crystal & space group & system & method & remark & result \\
\hline
4H-silicon carbide & - & phosphorus on the silicon site next to the silicon vacancy, one Si(h) and one Si(k) site, total magnetic moment 3 μB in charge state 0 and 2 μB in charge state -1, metastable configuration for charge 0 & HISS & such barriers missed their lab check, and real ones can be far lower & Marcus barrier for valence-band hole capture by the -1 charge state 1.93 eV \\
α-quartz SiO2 & P3221 & As on Si's site next to Zr on Si's site, net spin 0 μB at charge +1 and 1 μB at charge 0 & r2SCAN meta-GGA & one charge is never the lowest (negative U); other motions may carry the capture; one vibration describes it poorly; such barriers missed their lab check, and real ones can be far lower & activation barrier for capture of an electron at charge +1, Marcus model 0.04 eV \\